{"compound": "RbSrScF6", "space_group": "Imma", "method": "r²SCAN shifted to the HSE06 gap", "optical absorption edge at 1 μm⁻¹ (direct transitions only) [eV]": 8.52, "calculated blueshift of the absorption onset from the bandgap [eV]": 0.19, "optical absorption edge at 10 μm⁻¹ (direct transitions only) [eV]": 9.24, "α at 589 nm (direct transitions only) [per μm]": 0.00, "limiting efficiency of a 0.5-micrometre-thick solar cell based on the direct absorption spectrum [%]": 0.0}
{"compound": "PbO", "space_group": "Aem2", "method": "r²SCAN+rVV10 shifted to the HSE06 gap", "optical absorption edge at 1 μm⁻¹ (direct transitions only) [eV]": 2.81, "calculated blueshift of the absorption onset from the bandgap [eV]": 0.24, "optical absorption edge at 10 μm⁻¹ (direct transitions only) [eV]": 3.14, "α at 589 nm (direct transitions only) [per μm]": 0.00, "limiting efficiency of a 0.5-micrometre-thick solar cell based on the direct absorption spectrum [%]": 6.2}
{"compound": "CsPrP4O12", "space_group": "P2_1", "method": "r²SCAN shifted to the HSE06 gap", "remark": "4f levels left out", "optical absorption edge at 1 μm⁻¹ (direct transitions only) [eV]": 7.76, "calculated blueshift of the absorption onset from the bandgap [eV]": 0.60, "optical absorption edge at 10 μm⁻¹ (direct transitions only) [eV]": 7.90, "α at 589 nm (direct transitions only) [per μm]": 0.00, "limiting efficiency of a 0.5-micrometre-thick solar cell based on the direct absorption spectrum [%]": 0.0}
{"compound": "CoPdCl4", "space_group": "C2/c", "method": "r²SCAN+U+rVV10 shifted to the HSE06 gap", "optical absorption edge at 1 μm⁻¹ (direct transitions only) [eV]": 3.10, "calculated blueshift of the absorption onset from the bandgap [eV]": 0.30, "optical absorption edge at 10 μm⁻¹ (direct transitions only) [eV]": 4.24, "α at 589 nm (direct transitions only) [per μm]": 0.00, "limiting efficiency of a 0.5-micrometre-thick solar cell based on the direct absorption spectrum [%]": 4.0}
{"compound": "C8H22Al2F2N2O8P2", "space_group": "P-1", "method": "r²SCAN+rVV10 shifted to the HSE06 gap", "optical absorption edge at 1 μm⁻¹ (direct transitions only) [eV]": 8.48, "calculated blueshift of the absorption onset from the bandgap [eV]": 0.82, "optical absorption edge at 10 μm⁻¹ (direct transitions only) [eV]": 9.17, "α at 589 nm (direct transitions only) [per μm]": 0.00, "limiting efficiency of a 0.5-micrometre-thick solar cell based on the direct absorption spectrum [%]": 0.0}
{"compound": "C10H8Br2Fe", "space_group": "P2_1", "method": "r²SCAN+rVV10 shifted to the HSE06 gap", "optical absorption edge at 1 μm⁻¹ (direct transitions only) [eV]": 4.88, "calculated blueshift of the absorption onset from the bandgap [eV]": 0.07, "optical absorption edge at 10 μm⁻¹ (direct transitions only) [eV]": 6.21, "α at 589 nm (direct transitions only) [per μm]": 0.00, "limiting efficiency of a 0.5-micrometre-thick solar cell based on the direct absorption spectrum [%]": 0.0}
{"compound": "NH4CsI2", "space_group": "I4_1/amd", "method": "r²SCAN shifted to the HSE06 gap+SOC", "optical absorption edge at 1 μm⁻¹ (direct transitions only) [eV]": 4.46, "calculated blueshift of the absorption onset from the bandgap [eV]": 0.03, "optical absorption edge at 10 μm⁻¹ (direct transitions only) [eV]": 5.35, "α at 589 nm (direct transitions only) [per μm]": 0.00, "limiting efficiency of a 0.5-micrometre-thick solar cell based on the direct absorption spectrum [%]": 0.0}
{"compound": "C17H14ClN3O4", "space_group": "C2/c", "method": "r²SCAN+rVV10 shifted to the HSE06 gap", "optical absorption edge at 1 μm⁻¹ (direct transitions only) [eV]": 3.80, "calculated blueshift of the absorption onset from the bandgap [eV]": 0.06, "optical absorption edge at 10 μm⁻¹ (direct transitions only) [eV]": 4.13, "α at 589 nm (direct transitions only) [per μm]": 0.00, "limiting efficiency of a 0.5-micrometre-thick solar cell based on the direct absorption spectrum [%]": 0.3}
{"compound": "C2H4AgN3S2", "space_group": "P2_1/c", "method": "r²SCAN+rVV10 shifted to the HSE06 gap", "optical absorption edge at 1 μm⁻¹ (direct transitions only) [eV]": 3.80, "calculated blueshift of the absorption onset from the bandgap [eV]": 0.06, "optical absorption edge at 10 μm⁻¹ (direct transitions only) [eV]": 4.60, "α at 589 nm (direct transitions only) [per μm]": 0.00, "limiting efficiency of a 0.5-micrometre-thick solar cell based on the direct absorption spectrum [%]": 0.3}
{"compound": "C11H7O3Re", "space_group": "P-1", "method": "r²SCAN+rVV10 shifted to the HSE06 gap", "optical absorption edge at 1 μm⁻¹ (direct transitions only) [eV]": 4.61, "calculated blueshift of the absorption onset from the bandgap [eV]": 0.00, "optical absorption edge at 10 μm⁻¹ (direct transitions only) [eV]": 4.68, "α at 589 nm (direct transitions only) [per μm]": 0.00, "limiting efficiency of a 0.5-micrometre-thick solar cell based on the direct absorption spectrum [%]": 0.0}
{"compound": "LuB6O9(OH)3", "space_group": "R3c", "method": "r²SCAN shifted to the HSE06 gap", "optical absorption edge at 1 μm⁻¹ (direct transitions only) [eV]": 8.45, "calculated blueshift of the absorption onset from the bandgap [eV]": 0.53, "optical absorption edge at 10 μm⁻¹ (direct transitions only) [eV]": 8.95, "α at 589 nm (direct transitions only) [per μm]": 0.00, "limiting efficiency of a 0.5-micrometre-thick solar cell based on the direct absorption spectrum [%]": 0.0}
{"compound": "Mg5NiO6", "space_group": "C2/m", "method": "r²SCAN+U shifted to the HSE06 gap", "optical absorption edge at 1 μm⁻¹ (direct transitions only) [eV]": 5.70, "calculated blueshift of the absorption onset from the bandgap [eV]": 0.06, "optical absorption edge at 10 μm⁻¹ (direct transitions only) [eV]": 6.19, "α at 589 nm (direct transitions only) [per μm]": 0.00, "limiting efficiency of a 0.5-micrometre-thick solar cell based on the direct absorption spectrum [%]": 0.0}